DFT results

Calculations on P impurity at the (10-13) symmetric tilt boundary with [1-210] tilt axis in hexagonal close-packed Ru (replacing the least crowded ruthenium atom, one solute atom for every 0.67 nm²) with DFT-r2SCAN (remark: this method missed its lab check) yield an energy of the segregated solute minus that of the solute on a substitutional site in bulk Ru of -0.12 eV.